Computed values

PrSbO4 (P21/c); r2SCAN meta-GGA; electrons per atom (filled shells, Pr 5d): 1.1; band centre from the valence band top (filled shells, Pr 5d): -2.11 eV; electrons per atom (filled shells, Sb 5s): 0.7; band centre from the valence band top (filled shells, Sb 5s): -7.46 eV; electrons per atom (filled shells, Sb 5p): 1.1; band centre from the valence band top (filled shells, Sb 5p): -4.13 eV
trigonal KAgSO4 (P31c); r2SCAN meta-GGA; electrons per atom (filled shells, K 3p): 6.0; band centre from the valence band top (filled shells, K 3p): -12.03 eV; electrons per atom (filled shells, Ag 4d): 9.9; band centre from the valence band top (filled shells, Ag 4d): -1.23 eV; electrons per atom (filled shells, S 3p): 1.2; band centre from the valence band top (filled shells, S 3p): -6.77 eV
orthorhombic Mg3Pt4Ge4 (Immm); r2SCAN meta-GGA; electrons per atom (filled shells, Pt 5d): 9.1; band centre from the Fermi level (filled shells, Pt 5d): -3.85 eV; electrons per atom (filled shells, Ge 4s): 1.5; band centre from the Fermi level (filled shells, Ge 4s): -9.01 eV; electrons per atom (filled shells, Ge 4p): 3.0; band centre from the Fermi level (filled shells, Ge 4p): -4.09 eV
triclinic C12H16Cl5N2Sb (P-1); r²SCAN+rVV10; electrons per atom (filled shells, Sb 5p): 1.6; band centre from the valence band top (filled shells, Sb 5p): -3.80 eV; electrons per atom (filled shells, C 2p): 2.7; band centre from the valence band top (filled shells, C 2p): -5.49 eV; electrons per atom (filled shells, Cl 3p): 5.5; band centre from the valence band top (filled shells, Cl 3p): -2.13 eV
monoclinic LaY2Ni4In2 (C2/m); r2SCAN meta-GGA; electrons per atom (filled shells, La 5d): 2.2; band centre from the Fermi level (filled shells, La 5d): -2.36 eV; electrons per atom (filled shells, La 4f): 0.2; band centre from the Fermi level (filled shells, La 4f): -1.69 eV; electrons per atom (filled shells, Y 4d): 2.1; band centre from the Fermi level (filled shells, Y 4d): -2.10 eV
orthorhombic K2AgTaS4 (Fddd); r²SCAN+rVV10; electrons per atom (filled shells, K 3p): 6.0; band centre from the valence band top (filled shells, K 3p): -13.24 eV; electrons per atom (filled shells, Ag 4d): 9.8; band centre from the valence band top (filled shells, Ag 4d): -3.45 eV; electrons per atom (filled shells, Ta 5d): 3.8; electrons per atom (filled shells, S 3p): 4.8
Ca2Cu4AuGe3 (P-4m2); r2SCAN meta-GGA; electrons per atom (filled shells, Ge 4p): 3.6; band centre from the Fermi level (filled shells, Ge 4p): -2.92 eV
monoclinic ordered In0.5Ga0.5F2 (C2/c); r2SCAN meta-GGA; electrons per atom (filled shells, Ga 4p): 0.6; band centre from the valence band top (filled shells, Ga 4p): -6.73 eV; electrons per atom (filled shells, F 2p): 5.6; band centre from the valence band top (filled shells, F 2p): -5.30 eV
monoclinic C2H10Ce2F10N2 (C2/c); r²SCAN+rVV10; electrons per atom (filled shells, Ce 4f): 0.7; band centre from the valence band top (filled shells, Ce 4f): -1.35 eV; electrons per atom (filled shells, C 2p): 3.0; band centre from the valence band top (filled shells, C 2p): -3.27 eV; electrons per atom (filled shells, F 2p): 5.5; band centre from the valence band top (filled shells, F 2p): -1.27 eV
cubic CsCmO3 (Pm-3m); r2SCAN meta-GGA; electrons per atom (filled shells, O 2p): 4.7; band centre from the Fermi level (filled shells, O 2p): -1.83 eV
monoclinic Ba6CuAg3 (P2_1/m); r2SCAN meta-GGA; electrons per atom (filled shells, Ba 5p): 6.0; band centre from the Fermi level (filled shells, Ba 5p): -14.56 eV; electrons per atom (filled shells, Cu 3d): 9.9; band centre from the Fermi level (filled shells, Cu 3d): -2.70 eV; electrons per atom (filled shells, Ag 4d): 9.9; band centre from the Fermi level (filled shells, Ag 4d): -4.99 eV
orthorhombic Mg30FeCrO32 (Pmmm); r²SCAN+U; electrons per atom (filled shells, Fe 3d): 6.2; band centre from the valence band top (filled shells, Fe 3d): -5.18 eV; electrons per atom (filled shells, Cr 3d): 4.5; band centre from the valence band top (filled shells, Cr 3d): -2.73 eV; electrons per atom (filled shells, O 2p): 5.5; band centre from the valence band top (filled shells, O 2p): -5.68 eV